{"compound": "trigonal SiSe2", "space_group": "No. 152", "system": "-0.5% biaxial strain parallel to (0001)", "method": "PBE0", "computed band gap [eV]": 3.0, "measured": "unstrained SiSe2 (phase not stated): band gap = 2.4 eV"}
{"compound": "Li8SrCaB4O12", "space_group": "P2/m", "method": "HSE06@PBE", "computed band gap [eV]": 6.3}
{"compound": "tetragonal CdFe2O4", "space_group": "No. 141", "system": "(001) biaxial strain, ε∥ = +2%, ε⊥ = 0", "method": "PBE", "remark": "doubtful: so small a gap may close between the k-points", "computed band gap [eV]": 0.1, "measured": "CdFe2O4 (Fd-3m): band gap = 2.3 eV (n-type)"}
{"compound": "monoclinic Sc2AlGa3N6", "space_group": "No. 10", "method": "HSE06", "computed band gap [eV]": 1.8}
{"compound": "trigonal SnSiC2", "space_group": "No. 156", "system": "ordered, space group P3m1, 25% unlike pairs", "method": "MS2", "computed band gap [eV]": 1.2}
{"compound": "trigonal MgZn5S6", "space_group": "No. 156", "method": "HSE06+D3(BJ)", "computed band gap [eV]": 3.5}
{"compound": "orthorhombic W2Se3Te", "space_group": "No. 31", "method": "r2SCAN+rVV10", "computed band gap [eV]": 0.9}
{"compound": "tetragonal CoNi2Si6", "space_group": "No. 139", "system": "strained +6.75% in shear between [001] and [100]", "method": "PBE", "computed band gap [eV]": 0.0}
{"compound": "tetragonal HfNi2Si2", "space_group": "No. 139", "system": "+2% [001] uniaxial strain", "method": "RPBE", "computed band gap [eV]": 0.0}
{"compound": "orthorhombic YSc6InN8", "space_group": "No. 65", "method": "vdW-DF-cx", "computed band gap [eV]": 0.4}
{"compound": "orthorhombic La3CeO4", "space_group": "No. 38", "system": "at 15 gigapascals", "method": "HSE06", "computed band gap [eV]": 0.0}
{"compound": "monoclinic Cd3ZnSSe3", "space_group": "No. 6", "method": "PBEsol", "computed band gap [eV]": 0.5}
{"compound": "monoclinic InGa5N6", "space_group": "No. 8", "method": "LDA", "computed band gap [eV]": 1.3}
{"compound": "trigonal MgHgZn2O4", "space_group": "No. 156", "method": "r2SCAN", "remark": "doubtful: so small a gap may close between the k-points", "computed band gap [eV]": 0.1}
{"compound": "4H-SiC", "space_group": "No. 186", "system": "+2.4% biaxial strain parallel to (0001)", "method": "GFN1-xTB (tight binding)", "computed band gap [eV]": 2.4, "measured": "unstrained SiC (4H, P63mc): band gap = 3.26 eV (300 K)"}
{"compound": "orthorhombic In2AlAsSb2", "space_group": "No. 44", "method": "r2SCAN", "computed band gap [eV]": 0.4}
{"compound": "Hf5S3Se7", "space_group": "P3m1", "method": "WC", "computed band gap [eV]": 0.2}
{"compound": "BiSb5Se9", "system": "free-standing 2D crystal", "method": "WC", "computed band gap [eV]": 0.5}
{"compound": "CSi7", "space_group": "Pmm2", "method": "GFN1-xTB (tight binding)", "computed band gap [eV]": 0.0}
{"compound": "rhombohedral ScYAl2O6", "space_group": "No. 155", "system": "at 1.5 gigapascals", "method": "LDA", "computed band gap [eV]": 4.0}
{"compound": "tetragonal Cu2CdSnTe4", "space_group": "No. 121", "system": "at 1 gigapascals", "method": "PBE+D3", "computed band gap [eV]": 0.0}
{"compound": "hexagonal CSiO4", "space_group": "No. 187", "method": "HSE06", "computed band gap [eV]": 7.4}
{"compound": "defect chalcopyrite HgGa2Se4", "system": "-1% biaxial strain parallel to (110)", "method": "PBE+D3(BJ)", "computed band gap [eV]": 1.0, "measured": "unstrained HgGa2Se4 (defect chalcopyrite, I-4): band gap = 1.95 eV (298 K)"}
{"compound": "triclinic TiSi2GeO8", "space_group": "No. 2", "system": "keeping the SnSi2GeO8 lattice", "method": "PBE0", "computed band gap [eV]": 4.1}